HSE06 predicts that K4LiAg3Se4 (space group I-42m) (remark: doubtful: it includes the strain energy of another functional's geometry) has a ΔH_mix relative to KAgSe (P4/nmm) and KLiSe (P4/nmm) of -2.593 meV atom⁻¹.